Computed values

We ran ωB97M-V/C-PCM//B3LYP-D4 on the aqueous cleavage of the Si-O bond of Si(OH)2-O in the ring Si(OH)2O(SiH2O)3 (a cluster model of SiO2) by water (associative reaction in pure water with 3 more waters included explicitly) (remark: this method missed its lab check; in ωB97M-V/SMD it lies below a neighboring minimum, so is no barrier from that side) and found that its G_rel of the 2nd TS (2 H transfers, T = 25 °C, zero at isolated reactants) is 91.1 kJ mol⁻¹ and its G(TS3, Si-O breaking + H transfer) − G(separated reactants) at 25 °C is 90.4 kJ mol⁻¹.

We ran ωB97M-V/C-PCM//B3LYP-D4 on the aqueous cleavage of the Si-Si bond of Si(SiH3)(CH3)(OH)-SiH3 (a cluster model of silicon with carbon) by water (microsolvated by 3 additional waters, in pure water, direct adduct-free channel) (remark: this method missed its lab check; in ωB97M-V/SMD it lies below a neighboring minimum, so is no barrier from that side) and found that its G_rel of the 2nd TS (2 H transfers, T = 25 °C, zero at isolated reactants) is 83.7 kJ mol⁻¹.

We ran ωB97M-V/C-PCM//B3LYP-D4 on the aqueous cleavage of the Si-N bond of Si(NH2)2(OH)-NHSiH3 (a cluster model of silicon nitride) by H2O2 (keeping its O-O bond) (3 further explicit waters, etchant at 1 mol/L, associative path) (remark: this method missed its lab check; in ωB97M-V/SMD it lies below a neighboring minimum, so is no barrier from that side) and found that its ΔG of TS2 vs. separated reactants (H transfer, 25 °C) is 28.1 kJ mol⁻¹.

When aqueous-phase scission of the molybdenum–oxygen bond in MoO2(OH)-OMoO2OH (a molecular model for MoO3) by H2O2 (whose oxygen–oxygen bond stays intact) (1 M etchant, 3 more waters treated explicitly, bond from the metal to the incoming group forms first) is calculated with ωB97M-V/C-PCM//B3LYP-D4 (remark: this method missed its lab check; in ωB97M-V/SMD it lies below a neighboring minimum, so is no barrier from that side; includes the metal's uptake of water; the metal may hold too few waters; forms with a further bridge, which can be much lower, were left out), the ΔG of TS2 vs. separated reactants (H transfer, 25 °C) is 36.8 kJ mol⁻¹.